When amorphous Hf57Al23Zr13La7 oxide is calculated with r2SCAN with HSE06's shift (remark: a learned potential made the glass), the computed E_Tauc is 5.49 eV and the refractive index at 633 nm is 2.018.

We ran r2SCAN+rVV10 on melt-quenched amorphous Sn0.36Al0.34Zn0.25Si0.05Ox (remark: a learned potential made the glass) and found that its mass per unit volume is 5.069 g cm⁻³, its Young modulus is 122 GPa, its mean cation coordination number is 4.94, its mean nearest-neighbour bond distance is 1.950 Å and its energy of formation from the elements is -2.26 eV atom⁻¹.